Computed values

alpha-quartz SiO<sub>2</sub>, Zr–S defect pair (Zr<sub>Si</sub>–S<sub>O</sub>), total magnetization (μB): 1 for q = +3, 0 for q = +2, metastable minimum for q = +2
functional: HSE06
remark: it has rearranged away from the named sites; an unsure charge correction
mass-weighted displacement ΔQ between charge states +3 and +2: 10.30 amu^½ Å
largest atom displacement on changing charge state, +3/+2: 0.68 Å

β-Ga<sub>2</sub>O<sub>3</sub>, H–Fe defect pair (H<sub>i</sub>–Fe<sub>Ga</sub>), lowest-energy configuration for each charge state
functional: r2SCAN
remark: not checked against measurements
(+/0) charge transition level above the VBM: 2.54 eV
pressure derivative of the (+1/0) level position above the valence-band maximum: 10 meV/GPa
pressure coefficient of the depth of the (+1/0) charge transition level below the conduction band edge: 35 meV/GPa

reaction Ti(CH3)Cp2* → TiCp2* + CH3* on Si/Ti-terminated C54-TiSi2(131) (axes a < b < c)
functional: r²SCAN+rVV10//rev-vdW-DF2
remark: this method puts whole depositions too far uphill; an adsorbate's ring lies on the surface, and has nearly left its metal
ΔE of reaction with adsorbates at infinite separation: -0.73 eV

amorphous Ga-Zn mixed oxide with a molar Ga-to-Zn ratio of 5:1, Ga atom (neighbours O at 1.83, 1.84, 1.86 and 1.87 Å; nearest metal Ga at 2.88 Å; 2.1 Å from the defect) at an O vacancy (charge +2; the missing O was bonded to 4 Ga; nearest metals Ga at 2.0 Å, Ga at 2.1 Å, Ga at 2.3 Å, Ga at 2.4 Å and Ga at 3.6 Å)
functional: r2SCAN
remark: not checked against measurements; a learned potential made the glass; without the cell's charged background, about 0.2 eV higher per unit of positive charge; with the core hole its sign may differ
Ga 1s binding energy shift without final-state effects, relative to the Ga average in the defect-free film: 0.61 eV
change in the atom's initial-state Ga 1s binding energy on introducing the defect: 0.63 eV

amorphous In-Zn mixed oxide with a molar In-to-Zn ratio of 1:1, O atom (of those within 4 Å) whose 1s level changes most at an O vacancy holding one H (charge +1)
functional: LAK ΔSCF on r²SCAN geometries
remark: not checked against measurements; a learned potential made the glass; without the cell's charged background, about 0.2 eV higher per unit of positive charge; some sites aren't minima in HSE06; some sites include a lasting rearrangement of the glass
avg. ΔBE(O 1s) (21 sites, vs. mean O BE of the defect-free film): 0.07 eV
lowest O 1s core-level shift among 21 sites, relative to the mean O 1s binding energy of the defect-free film: -0.46 eV
O 1s core-level shift (CLS) from the mean O 1s BE of the defect-free film, maximum across 21 sites: 0.39 eV
average O 1s binding energy of the 7 sites bonded to 2 In and 2 Zn minus the average for O in the defect-free film: 0.05 eV
average O 1s binding energy of the 7 sites bonded to 3 In and 1 Zn minus the average for O in the defect-free film: 0.21 eV
average O 1s binding energy of the 3 sites bonded to 1 In and 3 Zn minus the average for O in the defect-free film: 0.14 eV

interstitial Cl in amorphous In-Ga-Zn oxide (In:Ga:Zn = 4:1:1), mean over sites, Fermi level at the conduction band minimum, against ½Cl2
functional: DD-PBE0
remark: a learned potential made the glass; not checked against measurements
defect formation energy, q = -1: -0.92 eV

gaseous NiCp2, name: bis(cyclopentadienyl)nickel
functional: G0W0@ωB97X-D3(BJ)//ωB97X-D3(BJ)
remark: not checked against measurements
BE of occupied level 19 (levels counted from the highest, degeneracies grouped): 17.8 eV
BE of occupied level 20 (levels counted from the highest, degeneracies grouped): 22.3 eV
BE of occupied level 21 (levels counted from the highest, degeneracies grouped): 26.9 eV

F-modified Mo(100) (7.6 F nm⁻² added to the bare surface), recoil ejection of MoF from the surface, kick along the outward normal to the entire MoF group with the ligands it shares with neighbours, 9 Mo–Mo, 1 Mo–F and 1 F–Mo surface bonds, Mo 1.52 Å beneath the top atom, cell area 0.79 nm², 0 K
functional: RPBE on r²SCAN geometries
remark: the same calculation in r2SCAN missed its lab check on differences between elements' cohesive energies
rigid separation energy of neutral MoF from the surface (no atoms relaxed): 6.94 eV

reaction Ni(iPr-amd)2* + H* → Ni(iPr-amd)* + HiPr-amd* on Ni/Si-terminated NiSi(111) precovered with 2.6 H per nm², 1.54 nm² cell, HiPr-amd: N,N'-diisopropylacetamidine, iPr-amd: N,N'-diisopropylacetamidinate
functional: harmonic transition-state theory on r²SCAN+rVV10//rev-vdW-DF2
remark: the same calculation in rev-vdW-DF2 missed its lab check on clean surfaces' barriers; the layer rearranges into a higher form than its reference, and a lower one may exist; a lower path may have been missed; may be too fast, as any rise to the separated fragments isn't counted
log10 k<sub>fwd</sub> (s⁻¹ per site, unit coverages) at 200 °C: 5.3
log10 k<sub>fwd</sub> (s⁻¹ per site, unit coverages) at 300 °C: 6.6
log10 k<sub>fwd</sub> (s⁻¹ per site, unit coverages) at 400 °C: 7.5

interstitial hydrogen near the interface between amorphous La<sub>2</sub>O<sub>3</sub> and the underlying amorphous SiO<sub>2</sub>, inside the amorphous La<sub>2</sub>O<sub>3</sub> film, 1.6 Å off interface 1, +1 state bonded to 1 lanthanum and 1 oxygen, -1 state bonded to 3 lanthanum
functional: r2SCAN
remark: one site in one model; not converged with the cell's size; its depth differs with its charge; the same calculation in HSE06 missed its lab check
+1/-1 trap level above the valence band edge of amorphous La<sub>2</sub>O<sub>3</sub>: 2.54 eV

first intermediate in the aqueous cleavage of the Ge-Ge bond of Ge(OH)F2-GeH3 (a cluster model of germanium) by F⁻, 3 further explicit waters, etchant at 1 mol/L, associative path; at this point: adduct
functional: ωB97M-V/SMD//B3LYP-D4
Wiberg bond index of the Ge–Ge bond to the leaving group: 0.87
IAO partial charge of the central Ge: 1.46 e
IAO partial charge of the leaving germanium atom: 0.18 e

zinc-blende CdS (F-43m), interstitial Pd
functional: HSE06
remark: a lower state may be missing; a further charge may be stable; a charge may not be stable; this method missed its lab check
most positive thermodynamically stable charge state: 2 e

pristine AlN(10-10), ordered monolayer of the thiol C2H6S (R-SH → RS* + H*, R = ethyl, H* on a surface anion), areal density 3.24 nm⁻², 1-molecule supercell
functional: r²SCAN+rVV10 on rev-vdW-DF2 geometries
remark: not checked against measurements
reaction energy per molecule relative to the uncoated surface and gas-phase molecules (negative = favorable): -3.31 eV

amorphous HfO<sub>2</sub> with 6.7 OH/nm², reaction O-H* + O-Hf(NEtMe)3* → (O)2Hf(NEtMe)2* + HNEtMe (later ligand exchange; following O-H* + Hf(NEtMe)4 → O-Hf(NEtMe)3* + HNEtMe; the grafted Hf is bonded to two O and one OH of the surface), 1.19 nm² simulation cell
functional: RPBE//r²SCAN+rVV10
remark: r2SCAN+rVV10 missed its lab check on barriers; one patch of a glass that a learned potential made
energy barrier from a local minimum to a saddle point, largest along the path: -0.01 eV

F adsorbed on clean Si(111)-2×2 (adatom and rest-atom structure), 3.9 atoms/nm², removal of one surface atom as SiF2(g), in-plane supercell area: 1.53 nm2
functional: r²SCAN+rVV10
remark: not checked against measurements; an upper bound
energy required for removal at the least strongly held site found, any ligands being taken from the surface: 3.55 eV

O vacancy near the interface of amorphous Al<sub>2</sub>O<sub>3</sub> on single-layer WSe<sub>2</sub>, a-Al<sub>2</sub>O<sub>3</sub> side, 5.5 Å from interface 2, site with 3 Al nearest neighbors
functional: HSE06+D3(BJ)
remark: one site in one model
net spin magnetic moment in charge state +2: 0.00 μB
shortest distance between Al atoms on opposite sides of the vacancy, charge state +2: 3.73 Å

gas-phase ligand exchange Pt(CH3)3Cp + BH3 → PtH(CH3)2Cp + BH2CH3
functional: ωB97X-D3(BJ)
entropy change of the reaction at 298 K and 1 bar: 23.7 J/(mol K)

a-InGaZnO (In:Ga:Zn = 2:1:3), O atom (of a hydroxyl; neighbours Ga at 2.04 Å (which has 5 O), Zn at 2.17 Å (6 O), In at 2.36 Å (5 O); H at 0.972 Å; 0.97 Å from the defect) at interstitial H (charge +1; as a hydroxyl; nearest metals Ga at 2.5 Å, In at 2.5 Å, Ga at 2.8 Å, Zn at 2.9 Å and In at 2.9 Å)
functional: r²SCAN ΔSCF
remark: a learned potential made the glass; without the cell's charged background, about 0.2 eV higher per unit of positive charge
core-electron binding energy shift ΔCEBE of O 1s from the O mean in the defect-free film: 1.58 eV

ligand-exchange pathway from RhHF<sub>5</sub> + SiH<sub>4</sub> to RhH<sub>2</sub>F<sub>4</sub> + SiH<sub>3</sub>F in the gas phase
functional: PBE0-D3(BJ)//ωB97X-D3(BJ)
remark: not checked against measurements; a species has a lower, rearranged form; a species is a high-lying quartet, not what would really form
H(products) − H(reactants) at 298 K: -181.7 kJ mol⁻¹

the reaction Mo(C6H6)2* → Mo(C6H6)* + C6H6* on Si-terminated tetragonal MoSi2(112) precovered with 4.8 H per nm², 1.65 nm² cell
functional: optB88-vdW//rev-vdW-DF2
remark: the same calculation in rev-vdW-DF2 missed its lab check on clean surfaces' barriers; the path may rise further; only an estimate, as no saddle converged
activation barrier relative to the adsorbed reactant: 1.94 eV
E<sub>a</sub>,app (from the gas-phase reactant): 0.69 eV

amorphous In-Ga mixed oxide with a molar In-to-Ga ratio of 1:2, O atom (bonded to 1 In and 2 Ga; 2.78 Å from the defect) at interstitial H (charge +1; as a hydroxyl; nearest metals Ga at 2.4 Å, Ga at 2.5 Å, In at 2.5 Å, Ga at 2.6 Å and In at 2.8 Å)
functional: r2SCAN
remark: such values missed their lab check; a learned potential made the glass
¹⁷O quadrupolar coupling constant C_Q: 5.85 MHz
η (EFG): 0.40

adsorbed NH<sub>2</sub> on Ir(111) bearing 1.9 preadsorbed 1,1,1,5,5,5-hexafluoroacetylacetonate (hfac) groups per nm², 1.61 nm² cell, hfac: hexafluoroacetylacetonate
functional: rev-vdW-DF2
remark: this method missed its lab check on clean surfaces; the layer rearranges into a higher form than its reference, and a lower one may exist; the clean surface's cell may differ in width
change in E<sub>ads</sub> with respect to the pristine surface (positive = less strongly bound): -0.10 eV

CoSi<sub>2</sub> (Fm-3m, cubic), O in an interstitial position, with one Co atom displaced off-site
functional: RPBE + defect scattering theory
remark: not checked against measurements; less reliable, as a host atom has left its site; another form may be the real one; another form has nearly the same energy
Δρ<sub>0</sub>/c in the dilute limit: 26.1 μΩ cm per at.%

Rh(100): Rh(CH<sub>3</sub>C(O)CHC(CH<sub>2</sub>)O)(C<sub>2</sub>H<sub>4</sub>)<sub>2</sub>* -> Rh(C<sub>2</sub>H<sub>4</sub>)<sub>2</sub>* + CH<sub>3</sub>C(O)CHC(CH<sub>2</sub>)O*
functional: harmonic transition-state theory on RPBE//rev-vdW-DF2
remark: the barrier may be too low, as DFT didn't follow the whole path; the saddle is mainly another motion than the bond's breaking
log10(k<sub>f</sub>/s⁻¹) at 200 °C: 6.8
log10(k<sub>f</sub>/s⁻¹) at 300 °C: 7.8
log10(k<sub>f</sub>/s⁻¹) at 400 °C: 8.4
log10(k<sub>rev</sub>/s⁻¹) at 300 °C, per site at unit coverages: 3.4

second transition state in the aqueous oxidation of the Si-Si bond of Si(OH)3-Si(GeH3)3 (a cluster model of SiGe) by H2O2, 3 further explicit waters, etchant at 1 mol/L, multistep oxidation; at this point: Si-O forms, Si-Si breaks, O-O breaks and 2 H transfers
functional: ωB97M-V/SMD//B3LYP-D4
Wiberg bond index of the Si–Si bond to the leaving group: 0.62
IAO partial charge of the central Si: 1.65 e
IAO partial charge of the leaving silicon atom: -0.09 e

bare W(110) surface, N atom (bonded to 2 C and Sn, and to W of the surface; one of 2 alike) of intact adsorbed Sn(NMe2)4, 0.88 nm⁻² coverage
functional: r²SCAN ΔSCF on r²SCAN+rVV10 geometries
remark: not checked against measurements; at best metastable, as a reacted form is lower
N 1s BE shift vs. N bonded to 2 C and Sn in Sn(NMe2)4(g) (WF of adsorbate-free surface added): -0.39 eV
initial-state ΔBE of N 1s (reference: N bonded to 2 C and Sn in Sn(NMe2)4 vapor, work function of the adsorbate-free surface added): 1.97 eV
final-state (screening) part of the N 1s shift (relative to N bonded to 2 C and Sn in gaseous Sn(NMe2)4, after adding the adsorbate-free surface's work function): -2.36 eV

zinc-blende SiGe (F-43m), interstitial vanadium (V, which isn't a vacancy), an ordered alloy, charge +2, spin 3/2, about Td symmetry, nucleus: Si with 4 Ge at 2.40 Å, 6.07 Å from the atom with the most spin, mean of 12 alike
functional: PBEsol on HSE06 geometries
remark: the isotropic part lacks core polarization
isotropic hyperfine constant a(²⁹Si): -1.43 MHz
silicon-29 dipolar hyperfine coupling constant (A∥ − A<sub>iso</sub>)/2: -0.33 MHz

a-InGaZnO (In:Ga:Zn = 5:1:6), O atom (neighbours In at 2.09 Å (which has 6 O), In at 2.10 Å (6 O), In at 2.23 Å (6 O)), sample 6, generated by quenching, no defect introduced, smeared by 1 eV, energy axis anchored to the peak position measured for ZnO
functional: r²SCAN with half a core hole
remark: such values missed their lab check; a learned potential made the glass
O K-edge XANES onset energy at σ = 0.25 Mb: 530.96 eV
O K-edge XAS centroid (528–548 eV): 538.23 eV
position of the 1st of 4 absorption peaks at the O K edge: 533.0 eV
O K-edge photoabsorption peak location (no. 2 of 4): 536.1 eV
energy of the 3rd of 4 peaks in the O K-edge XAS spectrum: 538.6 eV
photon energy of the 4th of 4 absorption maxima at the oxygen K edge: 545.0 eV

α-Al<sub>2</sub>O<sub>3</sub> (R-3c, rhombohedral), N–Ge defect pair (N<sub>O</sub>–Ge<sub>Al</sub>), lowest-energy configuration for each charge state
functional: HSE06
remark: the supercell may bias an open shell's anisotropy; not checked against measurements
formation energy change ΔE<sub>form</sub> at the VBM for defect charge +1 and a -1.5% hydrostatic change in cell volume: 94 meV
formation energy change ΔE<sub>form</sub> at the VBM for defect charge +1 and a +1.5% hydrostatic change in cell volume: -91 meV
formation energy at -2% (001) biaxial strain relative to the unstrained crystal, charge state +1, Fermi level at the valence band maximum: 277 meV
formation energy at +2% (001) biaxial strain relative to the unstrained crystal, charge state +1, Fermi level at the valence band maximum: -62 meV
E<sub>form</sub>(ε = -1%) − E<sub>form</sub>(ε = 0), uniaxial σ ∥ [100], q = +1, E<sub>F</sub> = E<sub>V</sub>, lowest-energy orientation: 38 meV
E<sub>form</sub>(ε = +1%) − E<sub>form</sub>(ε = 0), uniaxial σ ∥ [100], q = +1, E<sub>F</sub> = E<sub>V</sub>, lowest-energy orientation: -30 meV

Br-for-OH exchanged GaN(10-10) at 4.1 per nm², with one OH on each top Ga and one H on each top N before the exchange, reaction OH(surface) + 1/2 Br2(g) → Br(surface) + 1/2 O2(g) + 1/2 H2(g), in-plane supercell area: 0.99 nm2
functional: HSE06//r²SCAN+rVV10
remark: not checked against measurements
mean reaction energy between zero coverage and this coverage: 1.57 eV

amorphous Ga-Zn mixed oxide with a molar Ga-to-Zn ratio of 1:2, O atom (bonded to 2 Ga and 2 Zn; 2.98 Å from the defect) at an O vacancy holding one H (charge +1; as H on metal; the missing O was bonded to 2 Ga and 1 Zn; nearest metals Zn at 1.9 Å, Ga at 2.0 Å, Ga at 2.4 Å, Zn at 3.2 Å and Ga at 3.3 Å)
functional: LAK on r²SCAN geometries
remark: such values missed their lab check; a learned potential made the glass; the sign means little, as η is near 1
¹⁷O quadrupolar coupling constant C_Q: -2.30 MHz

ZrHfO<sub>4</sub> (Pc, monoclinic), vacancy–Ga defect pair (V<sub>O</sub>–Ga<sub>Hf</sub>), polar orthorhombic phase, Hf and Zr in alternate (001) planes, charge -2, spin 1/2, on the O site with 2 Hf and 1 Zr at a mean 2.11 Å, about C1 symmetry, nucleus: O with 1 Hf at 2.02 Å, 1 Ga at 2.04 Å and 1 Zr at 2.15 Å, 4.19 Å from the atom with the most spin
functional: DD-PBE0 on HSE06 geometries
¹⁷O Fermi contact term: -16.8 MHz
uniaxial hyperfine constant b of the oxygen-17 nucleus (A∥ = a + 2b): -1.89 MHz
oxygen-17 quadrupole coupling constant (QCC): -2.31 MHz
Voronoi spin population of the atom: 0.017 electrons